Simulation summary

At the r²SCAN + T-matrix and Boltzmann transport level, the point defect B_C in 4H-carborundum (4H polytype, quasi-cubic (k) C site, neutral, 1 unpaired electron, averaged over directions) (remark: this method missed its lab check; leaves out scattering by the defect's spin or reorientation; rough, as it's largely extrapolated to long waves; rough, as its electronic state depends on the k-points; the force constants are rough) shows a κph (T = 300 K, n_def = 1 × 10²¹ cm⁻³) of 81.2 W/mK.